{"formula": "gas-phase reaction Hf(NMe2)3(NSi2H6) → Hf(NMe2)3 + NSi2H6", "case": "NSi2H6: disilylamido", "xc": "ωB97M-V//PBE0-D3(BJ)", "remark": "not checked against measurements", "bond dissociation enthalpy at 298 K [kJ/mol]": 497.6, "free energy change ΔG for the reaction at 298 K, 1 bar [kJ/mol]": 439, "free energy change ΔG for the reaction at 500 K, 1 bar [kJ/mol]": 399, "free energy change ΔG for the reaction at 700 K, 1 bar [kJ/mol]": 360}
{"formula": "amorphous mixed oxide of indium, gallium and zinc in the atomic proportions 2:1:2", "case": "Zn atom (bonded to 4 O; to 5 O without the defect; 3.23 Å from the defect) at an O vacancy holding one H (charge +1; as H on metal; the missing O was bonded to 1 In and 2 Ga; nearest metals Ga at 2.1 Å, Ga at 2.4 Å, In at 2.7 Å, Zn at 3.2 Å and Zn at 3.2 Å)", "xc": "HSE06 on r2SCAN geometries", "remark": "such values missed their lab check; a learned potential made the glass", "zinc-67 quadrupolar coupling C_Q [MHz]": -18.7}
{"formula": "an interstitial O2 molecule in amorphous InGaZnO4", "case": "at a site beside a void where it rests at charge 0 as a triplet O2 molecule, with O bonded to no metal, and O bonded to Zn at 2.25 Å", "xc": "DD-PBE0", "remark": "a learned potential made the glass; not checked against measurements, and a related check on crystals missed; one site in one model", "effective electron correlation energy (U) [eV]": 0.40}
{"formula": "the gas-phase reaction BCl2I → BCl2 + I", "xc": "r2SCAN-D4//PBE0-D3(BJ)", "remark": "not checked against measurements", "bond dissociation enthalpy at 298 K [kJ/mol]": 315.0}
{"formula": "Σ19 [1-10] symmetric tilt grain boundary with (331) boundary planes in RuAl (CsCl structure)", "xc": "RPBE", "remark": "not checked against measurements", "W_sep [J m-2]": 3.03}
{"formula": "Ag(100) substrate with a pseudomorphic Cu coating", "xc": "RPBE", "remark": "the same calculation in r2SCAN+rVV10 missed its lab check on wetting", "layer 1 addition energy per atom, relative to the equilibrium bulk metal (negative: wets) [eV]": 0.50, "layer 2 addition energy per atom, relative to the equilibrium bulk metal [eV]": 0.04, "layer 3 addition energy per atom, relative to the equilibrium bulk metal [eV]": 0.06, "Δγ for the first monolayer, bulk-metal reference [J m-2]": 0.90, "Eb per atom at 1 ML vs. free atoms (positive = bound) [eV]": 2.54, "subsurface burial energy of the first monolayer, per atom (negative if burial is favored) [eV]": -0.31}
{"formula": "In₂O₃ in the amorphous state", "case": "O atom (neighbours In at 2.08 Å (which has 6 O), In at 2.13 Å (6 O), In at 2.27 Å (5 O), In at 2.29 Å (6 O)), quenched structure 4, no defects, broadening of 1 eV, energy axis shifted so the ZnO peak matches experiment", "xc": "r2SCAN with half a core hole", "remark": "not checked against measurements; a learned potential made the glass", "maximum cross-section σ_max of the 1st of 2 O K-edge absorption peaks [Mb]": 1.31, "cross section at the 2nd of 2 maxima in the O K-edge NEXAFS [Mb]": 1.12}
{"formula": "gaseous RhBr3", "case": "name: rhodium tribromide", "xc": "B2GP-PLYP-D3(BJ)//ωB97X-D3(BJ)", "remark": "not checked against measurements; a ground state's spin is unsure; not a one-electron transition, so may not be a spectrum's first strong band", "vertical detachment energy of the anion [eV]": 4.43}
{"formula": "GaN", "case": "gallium–nitrogen divacancy (V_Ga–V_N), charge +3, spin 3/2, about Cs symmetry, nucleus: Ga with 4 N at 1.93 to 1.94 Å, 1.94 Å from the atom with the most spin, mean of 2 alike, the lower in isotropic coupling's size of 2 such", "xc": "HSE", "remark": "a state with opposed spins is lower; the ground state is unsure; the isotropic part lacks core polarization", "⁶⁹Ga principal hyperfine coupling constant (smallest in magnitude) [MHz]": -30.7, "middle principal value of A(⁶⁹Ga) by magnitude [MHz]": -33.9, "principal value of A(⁶⁹Ga) with the greatest magnitude [MHz]": -34.9}
{"formula": "one Pt atom on free-standing monolayer h-BN with a single B vacancy whose 3 rim atoms are replaced by O", "case": "at the transition state for crossing the sheet", "xc": "r2SCAN+rVV10", "energy cost of deforming the sheet [eV]": 5.25}
{"formula": "wurtzite AlN", "sg": "P63mc", "case": "Ca on Al's site, net spin 1 μB at charge 0 and 0 μB at charge -1", "xc": "r²SCAN", "remark": "such barriers missed their lab check, and real ones can be far lower", "ΔEb for h⁺ capture (Marcus), initial charge state -1 [eV]": 0.00}
{"formula": "Al₀.₆₇Sc₀.₃₃N, layered hexagonal, buckling suppressed by constraint, B dopant on 16.7% of cation sites", "case": "lattice-matched in plane to wurtzite (0001), biaxially strained by -1%, one SQS supercell (Al₂₄Sc₁₆B₈N₄₈)", "xc": "DFT-LDA", "remark": "not checked against measurements", "energy relative to the wurtzite film [meV per formula unit]": 200.3}
{"formula": "gas-phase reaction Mn(OAc)2 → Mn(OAc) + OAc", "xc": "PBE0-D3(BJ)", "shortest Mn-O distance to the leaving group in the reactant geometry [Å]": 2.086, "longest Mn-O contact to the leaving ligand before dissociation, in the reactant [Å]": 2.090, "Σ(Wiberg-Mayer bond orders) to the leaving ligand": 0.53, "q_Bader(LG), reactant (LG = leaving group) [e]": -0.75, "electronic bond dissociation energy without fragment relaxation [kJ/mol]": 471}
{"formula": "HF₂⁻-induced Si–C bond scission in Si(OH)F₂–CH₃ (low-k OSG cluster model) in aqueous solution", "case": "3 additional explicit water molecules, 1 M etchant, associative mechanism", "xc": "ωB97M-V/SMD//B3LYP-D4", "remark": "this method missed its lab check; B3LYP-D4 and ωB97M-V disagree, so the saddle may be misplaced", "Gibbs free energy barrier at 25 °C (largest rise from the reactants or any preceding minimum) [kJ/mol]": 122.2, "log₁₀(k_TST/s⁻¹) per bond (25 °C, [etchant] = 1 M)": -8.6, "Eyring log(k2/M⁻¹ s⁻¹) per bond at 25 °C and infinite dilution": -8.6}
{"formula": "Nb(NH₂)₄⁺ → Nb(NH₂)₃⁺ + NH₂ (gas phase)", "xc": "ωB97M-V//ωB97X-D3(BJ)", "remark": "not checked against measurements", "energy of dissociation at 0 K [eV]": 4.05}
{"formula": "MoOCl₂(ads) → MoCl₂(ads) + O(ads) on Si-terminated Mo₅Si₃(110)", "xc": "harmonic transition-state theory on optB88-vdW//rev-vdW-DF2", "remark": "the same calculation in rev-vdW-DF2 missed its lab check on barriers", "log10 of the rate constant of the forward reaction in s⁻¹ at 200 °C": 4.8, "log10 of the rate constant of the forward reaction in s⁻¹ at 300 °C": 6.3, "log10 of the rate constant of the forward reaction in s⁻¹ at 400 °C": 7.3, "log10 of the reverse reaction rate per site in s⁻¹ at unit coverages and 300 °C": 0.3}
{"formula": "quartz (SiO₂)", "sg": "P3₂21", "case": "F–F defect pair (F_O–F_O), charge +1, spin 1/2, about C1 symmetry, nucleus: Si with 3 O at 1.59 to 1.60 Å, with the most spin", "xc": "HSE", "remark": "this charge is never the stable one; the isotropic part lacks core polarization", "weakest principal silicon-29 hyperfine coupling [MHz]": -480, "²⁹Si principal hyperfine coupling constant (intermediate in magnitude) [MHz]": -482, "²⁹Si A-tensor eigenvalue of greatest magnitude [MHz]": -589}
{"formula": "HCOOH on bare CoSi₂(111) terminated by a Si-Co-Si trilayer", "case": "molecular adsorption, coverage 0.91 nm⁻²", "xc": "r2SCAN+rVV10", "remark": "not checked against measurements; at best metastable, as a reacted form is lower in r2SCAN+rVV10", "adsorption energy, defined as E(adsorbate/surface) − E(surface) − E(free adsorbate) [eV]": -0.87}
{"formula": "gaseous tetrakis(dimethylamido)molybdenum (Mo(NMe2)4)", "case": "N atom (bonded to 2 C and Mo; one of 4 alike), free gas-phase molecule", "xc": "r2SCAN+rVV10", "bond length d(N-C) [Å]": 1.45, "bond length d(N-Mo) [Å]": 1.94}
{"formula": "a-SiCN:H with 39 at.% H (modeled as Si₃₆N₂₂C₂₈H₅₄)", "case": "reaction Si-H + HBr → Si-Br + H2 of one molecule with one Si-H bond, minimum from a search over such bonds", "xc": "rev-vdW-DF2 on r2SCAN+rVV10 geometries", "remark": "the same calculation in r2SCAN+rVV10 missed its lab check on reaction energies; the glass is a bond-switching model", "ΔE_rxn (vs. free molecule + empty glass, by-product removed to the gas phase, negative = favourable) [eV]": -1.17}
{"formula": "BN", "sg": "F-43m", "case": "Na dopant on a B site, -2 charge state, 1 × 10²⁰ defects per cm³, at 300 K within the relaxation time approximation, excluding scattering by free carriers", "xc": "HSE06 (partly with r2SCAN force constants) + T-matrix and Boltzmann transport", "remark": "the same calculation in r2SCAN missed its lab check on dopants that give free carriers; the defect's scattering is probably a little low", "phonon frequency at 50% thermal conductivity accumulation [THz]": 6.2, "Λph at 50% cumulative κph [nm]": 210}
{"formula": "bare ruthenium (0001) substrate compared with a beta-Si₃N₄ (0001) substrate exposing 6.0 OH and 6.0 NH sites per nm²", "case": "initial uptake of tricarbonyl(trimethylenemethane)ruthenium after the inhibitor (dimethylamino)trimethylsilane (100 Pa; a layer with a one-molecule gap in each cell wherever it stays), precursor supplied at 10 Pa", "xc": "transition-state theory on rev-vdW-DF2//r2SCAN+rVV10 (no better than guessing on published processes)", "remark": "this method missed its lab check on sticking probabilities; first steps on ideal surfaces, not a film's selectivity; the limits are for a further step that takes 1 s or no time; the slab has a lower form; this approach missed its lab check on selectivity; uptake on Ru(0001) may be too high; uptake on hydroxylated Si3N4 is rough", "log₁₀ of uptake rate on Ru(0001) over hydroxylated Si₃N₄ (lower limit, 250 °C)": 12.7, "log₁₀ of uptake rate on Ru(0001) over hydroxylated Si₃N₄ (lower limit, 350 °C)": 11.5, "upper bound on log₁₀(r_Ru(0001)/r_Si₃N₄) for hydroxylated Si₃N₄ at 250 °C": 15.2, "upper bound on log₁₀(r_Ru(0001)/r_Si₃N₄) for hydroxylated Si₃N₄ at 350 °C": 13.5}
{"formula": "Si2ON2", "sg": "Cmc21", "case": "interstitial Ti", "xc": "DD-RSH-CAM", "d_min(Ti–O), q = +3 [Å]": 2.08, "d_min(Ti–O), q = +2 [Å]": 2.18, "d_min(Ti–O), q = +1 [Å]": 2.23, "d_min(Ti–N), q = -1 [Å]": 2.30, "d_min(Ti–O), q = -3 [Å]": 1.94}
{"formula": "gas-phase electron-impact dissociative ionization e + ZnCl(NC₄H₈) → ZnCl⁺ + NC₄H₈ + 2e", "case": "ligand: pyrrolidino", "xc": "ωB97M-V//ωB97X-D3(BJ)", "remark": "not checked against measurements", "0 K thermochemical threshold energy [eV]": 11.66}